Calculations on MoF6 adsorbed on the Mo(110) surface precovered with 3.6 × 10^14 CH3/cm² (lateral cell area: 1.12 nm²) with rev-vdW-DF2 (remark: this method missed its lab check on clean surfaces; it may split as it lands) yield an adsorption energy (negative if bound) of -2.74 eV and a change in adsorption energy from the clean surface (positive if weaker) of -0.15 eV.